First-principles data

PBE0 run on LaY3Hf2Zr2O14 (C2/m) (remark: doubtful: it includes the strain energy of another functional's geometry) finished: energy of mixing from LaY3Hf4O14 and LaY3Zr4O14 in the R-3m structure = -0.065 meV/atom